Calculated properties

crystal & space group & system & functional & κ$_{ph}$ at room temperature along the most thermally conductive direction, from the BTE at the HSE06 level [W/(m·K)] & average isotopically pure lattice thermal conductivity at room temperature (BTE, HSE06) [W/(m·K)] & relative contribution of four-phonon processes to the scattering of heat-carrying modes at room temperature, from the Boltzmann transport equation with HSE06 [%] & phonon MFP at 50% of cumulative κ$_{L}$ at room temperature from the HSE06 Boltzmann transport equation [nm] & BTE-calculated a-axis lattice thermal conductivity κ$_{L}$ at room temperature at the HSE06 level [W/(m·K)] & BTE-calculated LTC along the b axis at room temperature using HSE06 [W/(m·K)] \\
\hline
CsCuMoTe$_{4}$ & I$\bar{4}$, tetragonal & temperature: 300 & DFT-HSE06 & 1.01 & 0.48 & 24.2 & 5.6 & 0.21 & 0.21 \\